Simulation summary

- wurtzite GaN (P6_3mc, hexagonal), H in an interstitial position complexed with a Zn substitutional on Ga, C3v-symmetric defect, net charge 0: DFT (r2SCAN) H–N bond length at the defect 1.013 Å, net spin magnetic moment 0 μ_B